Computed values

regular Si-N bond in the near-interface region between nitrided SiO₂ and the polar faces of 4H-SiC, 0.3 Å into the amorphous SiO2 from interface 1, the Si face, (0001), of 4H-SiC against nitrided SiO2, total charge 0, reaction: Si-N + HF → Si-F + H-N by HISS (remark: one path at one site in one model; an end point may not be fully relaxed; more than one step, with one saddle converged; not checked against measurements) → reverse barrier 0.97 eV
OH-terminated α-cristobalite SiO₂(101) with 4.9 OH nm⁻² as single silanols, reaction O-SiH2(NHtBu)* + HCOOH → O-SiH2(O2CH)* + tBuNH2 (co-reactant's ligand exchange; following O-H* + SiH2(NHtBu)2 → O-SiH2(NHtBu)* + tBuNH2; the grafted Si is bonded to one O of the surface), 1.63 nm² surface cell by r²SCAN+rVV10 (remark: this method missed its lab check on barriers; a barrierless path may exist; a higher saddle may lie on the way; a lower path may exist; the by-product is still bonded; the saddle covers only a later part of the step; the saddle covers only part of the step) → reverse barrier (from the adsorbed products) 0.02 eV
β-Si₃N₄(0001) (θ_F = 6.0 nm⁻², θ_NH = 6.0 nm⁻²), etch step (*N)SiF3 + Cl(g) → *N• + SiClF3(g) (Cl• breaking the last Si-N back bond, from the Si side; once the site has reacted with 2 HF), surface unit cell of 1.50 nm² by HSE06-D3(BJ)//r²SCAN+rVV10 with a ωB97M-V cluster correction (remark: r2SCAN+rVV10 missed its lab check on barriers; semilocal DFT tends to lower or remove radicals' barriers) → reverse barrier (from the adsorbed products) 0.53 eV